DFT results

reaction Rh(hfac)(CO)2(g) + 7/4 O3(g) → Rh(s) + 5/4 CF4(g) + 23/4 CO(g) + 7/4 O2(g) + HF(g), hfac: hexafluoroacetylacetonate by ωB97M(2) with measured sublimation enthalpies (remark: the same calculation in ωB97M-V missed its lab check) → heat of reaction at 298 K (ΔH) -5.07 eV